At the DFT (PBEsol) level, CoCuAl₂ [No. 123] shows an average DOS within approximately ±0.4 eV of the Fermi level of 0.433 states/eV per atom, a degree of spin polarisation around E_F of 0.19 % and a maximum spin magnetic moment on a single atom of 0.167 Bohr magnetons.
According to RPBE, PtPd₃Ni₂Si₃ [No. 38] has an average DOS within approximately ±0.4 eV of the Fermi level of 0.225 states/eV per atom.